{"compound": "Hf2RhAl3", "space_group": "R-3m", "system": "neutral Rh-on-Hf antisite, 24-atom cell, from the pure elements", "method": "r²SCAN+SOC", "energy of formation [eV]": -0.1}
{"compound": "Ba2SrV2O8", "space_group": "R-3m, no. 166", "system": "neutral oxygen self-interstitial (O_{i}), vs. pure elements, 26 atoms/cell", "method": "r2SCAN meta-GGA", "energy of formation [eV]": 3.3}
{"compound": "Cd3HgSe4", "space_group": "Pmc21, no. 26", "system": "neutral mercury-on-cadmium antisite (HgCd) (site 1 of 2), vs. pure elements, 32 atoms/cell", "method": "HSE06 hybrid DFT", "energy of formation [eV]": 0.9}
{"compound": "MgY5Sc4", "space_group": "P4/mmm", "system": "neutral Y vacancy (site 3 of 3), 40-atom cell, from the pure elements", "method": "BEEF-vdW", "remark": "doubtful: it includes the strain energy of another functional's geometry", "energy of formation [eV]": 1.8}